Computed values

DFT (PBEsol) gives ordered In0.75Ga0.25As (space group Amm2) an enthalpy of mixing ΔH_mix from the P42/mnm end members InAs and GaAs of 15.38 meV/atom.